Calculated properties

Within HSE06 on r2SCAN geometries, a Ga atom (bonded to 5 O; 3.67 Å from the defect) at an O vacancy (charge +2; the missing O was bonded to 3 Ga; nearest metals Ga at 1.9 Å, Ga at 2.2 Å, Ga at 2.9 Å, Ga at 3.0 Å and Ga at 3.2 Å) in glassy Ga₂O₃ (remark: such values missed their lab check; a learned potential made the glass; includes a lasting rearrangement of the glass) is found to have a quadrupole coupling C_Q of ⁷¹Ga of -11.2 MHz. A Ga atom (bonded to 4 O; 2.59 Å from the defect) at an O vacancy (charge 0; the missing O was bonded to 3 Ga; nearest metals Ga at 1.4 Å, Ga at 1.6 Å, Ga at 2.6 Å, Ga at 3.3 Å and Ga at 3.3 Å) in amorphous Ga-Zn-O with Ga:Zn = 5:1 was studied in HSE06 on r2SCAN geometries (remark: such values missed their lab check; a learned potential made the glass; includes a lasting rearrangement of the glass), where its quadrupole coupling C_Q of ⁷¹Ga equals 20.5 MHz. A Ga atom (bonded to 4 O; 3.61 Å from the defect) at an O vacancy holding one H (charge -1; as H on metal; the missing O was bonded to 2 Ga; nearest metals Ga at 1.4 Å, Ga at 1.7 Å, Ga at 2.6 Å, In at 2.9 Å and In at 3.5 Å) in amorphous In-Ga-O with In:Ga = 1:2 was studied in DFT-r2SCAN (remark: such values missed their lab check; a learned potential made the glass; metals trap two of the electrons, and in HSE06 such forms are almost never as stable as charge +1), where its quadrupole coupling C_Q of ⁷¹Ga equals 14.3 MHz and its field-gradient asymmetry η equals 0.54. Within HSE06 on r2SCAN geometries, a Ga atom (bonded to 5 O; 3.11 Å from the defect) at an O vacancy (charge 0; the missing O was bonded to 3 Ga; nearest metals Ga at 1.4 Å, Ga at 1.7 Å, Ga at 2.8 Å, Ga at 3.1 Å and Ga at 3.3 Å) in amorphous In-Ga-O with In:Ga = 1:5 (remark: such values missed their lab check; a learned potential made the glass; includes a lasting rearrangement of the glass) is found to have a quadrupole coupling C_Q of ⁷¹Ga of 9.1 MHz. Within LAK on r2SCAN geometries, a Ga atom (bonded to 4 O; 3.50 Å from the defect) at interstitial H (charge +1; as a hydroxyl; nearest metals Ga at 2.4 Å, Ga at 2.5 Å, Zn at 2.5 Å, Ga at 2.6 Å and Ga at 3.4 Å) in amorphous Ga-Zn-O with Ga:Zn = 2:1 (remark: such values missed their lab check; a learned potential made the glass; includes a lasting rearrangement of the glass) is found to have a quadrupole coupling C_Q of ⁷¹Ga of -6.8 MHz. A Ga atom (neighbours O at 1.81, 1.89 and 1.90 Å; H at 1.62 Å; nearest metal Zn at 3.05 Å; 1.62 Å from the defect) at an O vacancy holding one H (charge +1; as H on metal; the missing O was bonded to 2 Ga and 1 Zn; nearest metals Ga at 1.8 Å, Zn at 2.1 Å, Ga at 2.8 Å, Zn at 2.9 Å and Ga at 3.2 Å) in amorphous Ga-Zn-O with Ga:Zn = 1:1 was studied in HSE06 on r2SCAN geometries (remark: such values missed their lab check; a learned potential made the glass), where its quadrupole coupling C_Q of ⁷¹Ga equals 15.3 MHz and its field-gradient asymmetry η equals 0.71. A Ga atom (bonded to 4 O; 3.89 Å from the defect) at interstitial H (charge -1; as a hydroxyl; nearest metals Zn at 2.4 Å, Ga at 2.4 Å, Ga at 2.4 Å, Ga at 2.5 Å and Ga at 2.7 Å) in amorphous In-Ga-Zn-O (In:Ga:Zn = 1:4:1) was studied in DFT-r2SCAN (remark: such values missed their lab check; a learned potential made the glass; metals trap two of the electrons, and in HSE06 such forms are almost never as stable as charge +1; includes a lasting rearrangement of the glass), where its quadrupole coupling C_Q of ⁷¹Ga equals -20.9 MHz and its field-gradient asymmetry η equals 0.64.